Simulation summary

According to GGA-PBEsol, Mg segregated at the Σ3 (111)[1-10] symmetric tilt grain boundary in fcc Ir (one solute atom per 0.77 nm²) (remark: the same calculation in r2SCAN missed its lab check) has a lowest segregation energy, referenced to a substitutional site in bulk Ir (negative values favour segregation) of -0.20 eV.